| Crystal | Space group | Case | Theory | Remark | Result |
|---|---|---|---|---|---|
| SnLa4AsS2 | No. 10 | - | HSE06 hybrid DFT | - | electronic DOS in a window of about ±0.4 eV centered on the Fermi energy 0.262 states/eV per atom |
| La5Sn3I (lanthanum tin iodide) | No. 193 | - | v2-sregTM | - | electronic DOS in a window of about ±0.4 eV centered on the Fermi energy 0.832 states/eV per atom |
| intermetallic ZrZnInAl | No. 47 | point defect Pb_In, 1 in 8 | r2SCAN meta-GGA | - | electronic DOS in a window of about ±0.4 eV centered on the Fermi energy 0.268 states/eV per atom |
| Pt4AuZn10 | C2/m | neutral Au-on-Pt antisite (site 1 of 2), 45-atom cell | SG4 | - | electronic DOS in a window of about ±0.4 eV centered on the Fermi energy 0.330 states/eV per atom |
| Hf6TiN7 (hafnium titanium nitride) | No. 148 | neutral point defect H_i, 28-atom cell | DFT (PBEsol) | - | electronic DOS in a window of about ±0.4 eV centered on the Fermi energy 0.323 states/eV per atom |
| Hf5Te8 (hafnium telluride) | No. 12 | - | OFR2 | - | electronic DOS in a window of about ±0.4 eV centered on the Fermi energy 0.483 states/eV per atom |
| Cu2C3S3 | P-1 | - | r2SCAN meta-GGA | doubtful: the average over energy may be far from the value at the Fermi level itself, and can even change the other way | electronic DOS in a window of about ±0.4 eV centered on the Fermi energy 0.205 states/eV per atom |
| MgRh2Si | Cmcm | neutral Mg vacancy, 24-atom cell | TM | - | electronic DOS in a window of about ±0.4 eV centered on the Fermi energy 0.569 states/eV per atom |
| Co5Si3 (cobalt silicide) | No. 193 | neutral point defect V_Si, 32-atom cell | DFT (PBEsol) | - | electronic DOS in a window of about ±0.4 eV centered on the Fermi energy 0.966 states/eV per atom; spin polarization P close to the Fermi level -48.92 %; total spin moment ms of the cell 14.1 μB; maximum site-projected spin moment 1.171 μB |
| intermetallic Zr4PtGa3 | No. 25 | point defect Pd_Pt, 1 in 4 | HSE06 hybrid DFT | - | electronic DOS in a window of about ±0.4 eV centered on the Fermi energy 0.508 states/eV per atom |
| Ba2GaBi5 | I4mm | In substituting for Ga, 1 in 4 | r2SCAN meta-GGA | doubtful | electronic DOS in a window of about ±0.4 eV centered on the Fermi energy 0.442 states/eV per atom |
| IrBi3O7 (iridium bismuth oxide) | No. 63 | - | DFT (PBEsol) | - | electronic DOS in a window of about ±0.4 eV centered on the Fermi energy 0.344 states/eV per atom |